DFT results

crystal; symmetry; theory; result
Y3NbAl8; R3m; r2SCAN meta-GGA; formation energy from the elements -0.49 eV atom⁻¹
Mo1 Pt2; Immm, No. 71; r2SCAN meta-GGA; average interband contribution to Im(ε) in the 800–2500 nm range 41